We ran SevenNet-l3i5+D3(BJ) (machine-learned potential) on C₄H₉Cl₂F₃O₃PSSb (P2₁/c) (remark: without LO-TO splitting) and found that its top optical phonon is 3065 cm⁻¹.
When NiTlTe (C2/m) is calculated with DFT-PBEsol (remark: without LO-TO splitting), the top optical phonon is 252 cm⁻¹.
When Li₂Ti₃TaO₈ (P4₃32) is calculated with DFT-PBEsol (remark: without LO-TO splitting), the top optical phonon is 624 cm⁻¹.
We ran PET-MAD-S 1.6 (machine-learned potential) on MgCdS2 (P3m1) (on the lattice of MgZnS2) (remark: without LO-TO splitting) and found that its top optical phonon is 404 cm⁻¹.